Simulation summary

formula; symmetry; system; method; remark; result
bare tetragonal SrTiO3(001), TiO2-ended; -; ordered monolayer of the phosphonic acid C8H19O3P (R-PO(OH)2 → RPO3H* + H*, R = octyl, H* on a surface anion); optB88-vdW on rev-vdW-DF2 geometries; "this kind of calculation missed its lab check; at one density or more, a proton has passed between the heads, so the equation gives their average form"; packing density with the lowest energy per molecule among 2.2, 3.3 and 4.95 3.30 molecules/nm²
fourth transition state in the aqueous cleavage of the Si-C bond of SiF3-C(SiH3)3 (a cluster model of SiC or SiCO) by HF2⁻; -; "3 further explicit waters, etchant at 1 mol/L, associative path; at this point: 2 H transfers"; ωB97M-V/SMD//B3LYP-D4; -; "IAO atomic charge at the Si centre 2.10 e; IAO charge q(C) of the leaving atom -1.56 e"
β-Si3N4(0001) (OH: 6.0 nm⁻², NH: 6.0 nm⁻²); -; "band of the antisymmetric Si-C stretch of CH3 bonded to Si (mixed with the rock of CH3 bonded to Si; one mode per cell) at the reacting site after the step O-H* + SiMe3(NMe2) → O-SiMe3* + HNMe2, 1.5 nm² surface cell"; r²SCAN+rVV10; "such values missed their lab check in r2SCAN+rVV10; the product may have lower forms"; "harmonic frequency 692 cm⁻¹; harmonic frequency ω of the deuterated analog (D for H) 558 cm⁻¹"
Pd/Cu(111) (single adatom, B step, triangular microfacet); -; -; PBEsol; the same calculation in r2SCAN+rVV10 missed its lab check on metal adatoms; adsorption energy at the step foot, relative to the free atom (negative = bound) -4.365 eV
pristine Si0.5Ge0.5(100) with buckled dimers in a p(2×2) arrangement; -; "C atom (in C8H13Pt; bonded to 3 H and Pt; C-Pt 2.01 Å) of reacted Pt(MeCp)Me3 (split into C8H13Pt (on Ge and Si) and CH3 (on Si)), adsorbate coverage of 0.82 per nm²"; r²SCAN+rVV10; "one random arrangement of the alloy; other products may be lower"; "interatomic distance between bonded C and H atoms 1.09 Å; height relative to the topmost heavy atom of the surface before adsorption 2.5 Å"
alpha-quartz GeO2; P3121; Sn migration by the interstitial mechanism, path: the lowest for long-range travel along one line, charge +4; HSE06; "depends on the cell's size; a rival form or path lies close; not checked against measurements"; "volume of migration, defined as +∂Em/∂p 12.4 Å^3; rate of change of the diffusion barrier with equibiaxial tensile strain in the (001) plane -41 meV/%; min. dE_m/dε over orientations (uniaxial stress ∥ [100], tensile ε > 0) -37 meV/%; largest (most positive) strain coefficient of the migration energy among orientations, under uniaxial tension along [100] 14 meV/%"
V_O + N near the Al2O3/In0.5Ga0.5As(001) interface with cation termination; -; 0.1 Å into the In0.5Ga0.5As from interface 1, its upper cation-terminated (001) face against Al2O3; HISS; "one site in one model; a metastable level in HSE06; includes a wider rearrangement of the stack; the same calculation in HSE06 missed its lab check"; "Et − Ev (+1/0), In0.5Ga0.5As 0.63 eV; Et − Ev (0/-1), In0.5Ga0.5As 0.39 eV"
fluorinated bixbyite In2O3(111), with 10.1 F per nm²; -; etch step *InF4 + HCl(g) → *InF4-Cl + H (on 1 F) (HCl splitting its H-Cl bond), cell area 1.78 nm²; r²SCAN+rVV10; "not checked against measurements; other bonds change too; the product isn't quite the equation's; the surface has many forms, and lower ones may exist"; ΔE_rxn from isolated reactants to product -0.77 eV
Ru; P63/mmc; Ta-N pair (Ta on Ru's site and interstitial N), 96-site supercell, 3.63 Å apart, sharing 2 host neighbours, N beside 6 Ru; r2SCAN; -; "change in relaxation volume upon pair formation 0.0 Å^3; max. displacement of a matrix atom 0.14 Å; net Bader charge of tantalum 1.36 e; minimum Ta-Ru distance 2.66 Å; displacement of Ta from the ideal lattice site 0.02 Å; net Bader charge of nitrogen -1.09 e"
CH3OH* → CH3O* + H* on Mo(321) precovered with 3.6 N(CH3)2/nm²; -; supercell area of 1.11 nm²; harmonic transition-state theory on r²SCAN+rVV10//rev-vdW-DF2; "the same calculation in rev-vdW-DF2 missed its lab check on clean surfaces' barriers; any barrier to entering the layer is left out"; log₁₀ of the reaction probability per gas-surface collision at 300 °C, without blocking by the layer -0.7
trivalent Ge center back-bonded to two Ge atoms and one O atom near the Ge(001)/SiO2 interface; -; 0.6 Å into the Ge from interface 1, total charge 0, reaction: Ge• + NH3 → Ge-NH2 + H; HISS; "one path at one site in one model; the bonds that change differ from those named; the released atom ends up bonded, not free; not checked against measurements"; "transition-state energy, ETS, with the bare neutral dangling bond and NH3 in the gas phase as the energy zero 1.84 eV; energy change from the isolated neutral dangling bond and gaseous NH3 to the final state 1.45 eV"
Al3Nb; No. 139; Cu-for-Nb substitution (Cu_Nb); optB86b-vdW on r²SCAN geometries; not checked against measurements; solution energy of Cu relative to bulk Cu and bulk Nb 2.23 eV
4H-SiC; No. 186; Sc-for-Si substitution complexed with a Sc-for-Si substitution (Sc_Si–Sc_Si), 4H polytype, charge -1, spin 1/2, on the quasi-cubic site of Si and the quasi-cubic site of Si, about C1 symmetry, nucleus: C with 4 Si at 1.89 to 1.92 Å, 3.02 Å from the atom with the most spin; DD-PBE0 on HSE06 geometries; -; "A_iso(¹³C) 7.91 MHz; ¹³C anisotropic hyperfine parameter b (A∥ = a + 2b) 3.79 MHz; N↑ − N↓ in the atom's Voronoi cell 0.033 electrons"
Zn2SnO4 (P4122) with 3.12% H substitution for O (1.5×10²¹ cm⁻³); -; neutral dopants in a periodic supercell, site with 3 Zn and 1 Sn neighbours, lattice fixed at the undoped host's r2SCAN values, site symmetry 1, without spin-orbit coupling; LAK on r²SCAN geometries; not checked against measurements; "energy shift upon doping of the lowest component of the split valence band maximum -0.060 eV; weight of the lowest split VBM level in the spectral function 23 %; doping-induced shift of the second-lowest VBM-derived level 0.014 eV; weight of the second-lowest split VBM level in the spectral function 53 %"
SrF2; No. 225; fluorite phase, (001)[110] shear deformation with the remaining strain components free to relax; r2SCAN; -; "min. phonon freq. (14% shear strain, small-supercell q-points, excl. Γ acoustic modes, imaginary if < 0) 2.51 THz; min. phonon freq. (21% shear strain, small-supercell q-points, excl. Γ acoustic modes, imaginary if < 0) 0.82 THz"
ZrCl4/RuO2(110), clean surface; -; coverage 0.85 × 10¹⁴ cm⁻², molecular state; r²SCAN+rVV10; "partly dissociated, with a bond stretched by over 18%; the slab's magnetism is unchecked; the slab's magnetism is probably much exaggerated"; "deformation energy of the substrate 0.92 eV; deformation energy of the adsorbate 3.70 eV; interaction energy (E_int) of the distorted fragments, adsorbate and surface -8.02 eV; nonlocal dispersion contribution to the adsorption energy -0.71 eV; change in zero-point vibrational energy on adsorption 0.03 eV; highest harmonic ν̃ of the adsorbate 386 cm⁻¹"
amorphous GaZnO_x (Ga/Zn = 1/1); -; O atom (bonded to 2 Ga and 1 Zn at 1.87 to 2.01 Å), melt-quench model no. 8, without defects; r²SCAN with semicore states; "such values missed their lab check; a learned potential made the glass"; ¹⁷O quadrupole coupling C_Q (eQV_zz/h) -3.04 MHz
hydroxylated α-Al2O3(0001) slab carrying 15.3 bridging OH groups per square nanometer of surface; -; adsorbed product of the step O-H* + SbCl3 → O-SbCl2* + HCl, adsorbate coverage of 0.73 per nm²; r²SCAN on r²SCAN+rVV10 geometries; the product may have lower forms; change in vacuum level on adsorption (after minus before) 1.11 eV
SiO2 on 4H-SiC(11-20); -; "C atom (bonded to 1 H at 1.09 Å and 3 Si at 1.79 to 1.84 Å; bonded to the added H; 1.0 Å into the 4H-SiC from the interface) at N on C's site with added H (charge 0; 2.1 Å into the 4H-SiC from the interface) in a stack"; r²SCAN ΔSCF on HSE06 geometries; "atoms' shifts narrowly missed their lab check; one small model of the interface"; C 1s binding energy shift with respect to the average in the interior of defect-free 4H-SiC -0.26 eV
Zn3MgSe4; No. 215; Pt-for-Zn substitution (Pt_Zn), ordered alloy; DD-RSH-CAM; -; "highest thermodynamically stable charge state 1 e; lowest thermodynamically stable charge state -2 e"
cubic diamond (C); -; substitutional Na (Na_C), charge 0, spin 3/2, about Td symmetry, nucleus: C with 4 C at 1.54 to 1.55 Å, 2.54 Å from the atom with the most spin, mean of 12 alike; DD-PBE0 on HSE06 geometries; -; "A_iso(¹³C) 3.56 MHz; ¹³C anisotropic hyperfine parameter b (A∥ = a + 2b) -0.43 MHz; N↑ − N↓ in the atom's Voronoi cell 0.014 electrons"
baddeleyite (ZrO2); -; La-for-Zr substitution complexed with an O vacancy (La_Zr–V_O), q = +1, 3-fold coordinated O site, host O–Zr bond lengths 2.05–2.16 Å; r2SCAN; -; "net atomic charge from Bader analysis for one O atom 4.6 Å from the center of the defect -1.34 e; net atomic charge from Bader analysis for one O atom 4.7 Å from the center of the defect -1.36 e; net atomic charge from Bader analysis for one O atom 5.0 Å from the center of the defect -1.34 e; net atomic charge from Bader analysis for one Zr atom 5.1 Å from the center of the defect 2.65 e"
wurtzite AlN; No. 186; Li-for-Al substitution complexed with a Ti-for-Al substitution (Li_Al–Ti_Al), charge 0, spin 1/2, about Cs symmetry, nucleus: N with 3 Al at 1.89 Å and 1 Li at 2.34 Å, with the most spin; r²SCAN on HSE06 geometries; in a test radical the isotropic part was over 25% off the all-electron value; "¹⁴N Fermi contact hyperfine constant 40.7 MHz; ¹⁴N anisotropic hyperfine constant b (A∥ = a + 2b) 32.6 MHz"
H-Si(100) surface (2×1, 1 H on each dimer atom); -; "etch step (*Si)2SiBr2 + Br2(g) → (*Si)SiBr3 + *SiBr (Br2 breaking the Si-Si back bond; once the site has reacted with 1 HBr), cell area 1.18 nm²"; RPBE//r²SCAN+rVV10; not checked against measurements; "adsorption energy ΔE_ads of the unreacted species (more negative = more strongly bound) 0.12 eV; ΔE_rxn from isolated reactants to product -0.20 eV; ΔEr for the best of the sites examined (separated reactants to product) -0.35 eV"
amorphous InZnO_x (In/Zn = 2/1); -; "O atom (bonded to 2 In and 2 Zn; 3.81 Å from the defect) at interstitial H (charge +1; as a hydroxyl; nearest metals Zn at 2.4 Å, In at 2.5 Å, In at 2.6 Å, In at 2.7 Å and Zn at 2.8 Å)"; LAK on r²SCAN geometries; "such values missed their lab check; a learned potential made the glass"; ¹⁷O quadrupole coupling C_Q (eQV_zz/h) 2.16 MHz
amorphous InGaO_x (In/Ga = 2/1); -; "O atom (neighbours Ga at 1.88 Å (which has 4 O), In at 2.09 Å (5 O), In at 2.13 Å (5 O); 2.59 Å from the defect) at an O vacancy (charge +2; the missing O was bonded to 4 In; nearest metals In at 2.1 Å, In at 2.2 Å, In at 2.4 Å, In at 2.7 Å and In at 3.2 Å), spectral broadening 1 eV, measured ZnO peak used as the energy calibration standard"; r²SCAN with half a core hole; "not checked against measurements; a learned potential made the glass"; "oxygen K-edge photoabsorption cross section at peak 1 of 3 0.94 Mb; σ_abs at O K-edge peak 2 of 3 0.87 Mb; O K-edge XAS peak height (absolute cross section, 3rd of 3 peaks) 0.75 Mb"
amorphous mixed oxide of indium, gallium and zinc in the atomic proportions 2:1:3; -; "Zn atom (bonded to 5 O; 3.38 Å from the defect) at an O vacancy holding one H (charge -1; as H on metal; the missing O was bonded to 2 In and 2 Zn; nearest metals Zn at 1.7 Å, In at 1.8 Å, Zn at 2.0 Å, In at 2.4 Å and In at 3.5 Å)"; LAK on r²SCAN geometries; "such values missed their lab check; a learned potential made the glass; it may ionize in a larger cell; metals trap two of the electrons, and in HSE06 such forms are almost never as stable as charge +1"; electric quadrupole interaction constant C_Q(⁶⁷Zn) -16.4 MHz
diffusion of the interstitial N along the Σ9 (221)[1-10] symmetric tilt grain boundary in CsCl-type NiAl; -; -; PBEsol; not checked against measurements; "migration energy barrier in the [1-10] direction 0.69 eV; migration energy barrier in the [11-4] direction 1.45 eV; lowest-direction migration energy relative to bulk 0.18 eV; migration barrier in the easiest direction minus the bulk's, plus the segregation energy -1.10 eV"
vacant O site near the boundary between non-crystalline ZrO2 and non-crystalline SiO2; -; at a depth of 2.0 Å in amorphous ZrO2 from interface 2, 3-fold coordinated by Zr; TASK; "one site in one model; a metastable level in HSE06; the glass itself may hold the carrier; not converged with the cell's size; the same calculation in HSE06 missed its lab check"; (+1/0) charge transition level above the VBM of amorphous ZrO2 4.10 eV
Cl-covered In0.5Ga0.5As(110) at a coverage of 1.4 Cl atoms/nm², starting from the clean surface; -; reaction HCl(g) → Cl(surface) + 1/2 H2(g), 1.46 nm² supercell; RPBE//r²SCAN+rVV10; "r2SCAN+rVV10 missed its lab check on metals; a rebuilt layer, which a real surface needn't reach; the alloy is an ordered stand-in"; average ΔE of reaction over the coverage range from zero to the present coverage -0.59 eV
α-cristobalite SiO2(101) with 4.9 single silanols per nm²; -; "reaction O-B(OEt)2* + H2O → O-B(OH)(OEt)* + EtOH (co-reactant's ligand exchange; following O-H* + B(OEt)3 → O-B(OEt)2* + EtOH; the grafted B is bonded to one O of the surface), 1.63 nm² cell"; transition-state theory on RPBE//r²SCAN+rVV10; r2SCAN+rVV10 missed its lab check on barriers; "log10 surface reaction rate constant (s⁻¹, from the adsorbed state, 300 °C) 4.7; log10 surface reaction rate constant (s⁻¹, from the adsorbed state, 400 °C) 5.7"
S diffusion along the coincidence interface of Cu(001) with TiN(001); -; matched at 13:9 surface cells, rotated by 33.7°, TiN strained by 1.5% and 1.5%; PBEsol; "the same calculation in r2SCAN missed its lab check; an idealized interface"; "migration energy of the substitutional sulfur–copper vacancy complex along [110] 1.17 eV; migration energy of the substitutional sulfur–copper vacancy complex along [-110] 1.17 eV; sulfur interstitial or interstitialcy migration barrier in the [110] direction 1.39 eV; sulfur interstitial or interstitialcy migration barrier in the [-110] direction 1.39 eV"